r2SCAN meta-GGA gives GaNi8Sb2 [C2/m, monoclinic] an ε″ (interband, 3 eV) of 9.2 and an ε″ (interband, 5 eV) of 10. r2SCAN+rVV10 gives C6H18Cl2N18NiO4 [P3, trigonal] a distance to the convex hull of 424 meV/atom, a cohesive energy of 4.02 eV/atom and a calculated density of 2.01 g cm⁻³. r2SCAN meta-GGA predicts that Ag2F5Mg [Pbcn, orthorhombic] (remark: metallic, and in good metals electrons carry most of the heat) has a Pugh's ratio B/G of 3.41, a longitudinal elastic wave velocity (vl) of 3.26 km s⁻¹, a shear sound velocity of 1.50 km s⁻¹, an average elastic wave velocity vm of 1.69 km s⁻¹, a Debye temperature (ΘD) of 207 K and a minimum lattice thermal conductivity of 0.59 W m⁻¹ K⁻¹. r2SCAN meta-GGA gives AgAs2 [P21/c, monoclinic] a C46 of -11.2 GPa.